formula  case  method  lower of the two Si vibrational frequencies perpendicular to the path (host atoms fixed) [cm^-1]  Si vib. freq. (fixed host, higher of 2 modes ⊥ to path) [cm^-1]
TS geometry for migration of atomic silicon into the NiAl(110) surface terminated by both Al and Ni  1.4 Si atoms/nm², between its most stable site on the surface and that 2.15 to 4.3 Å deep  rev-vdW-DF2  362  446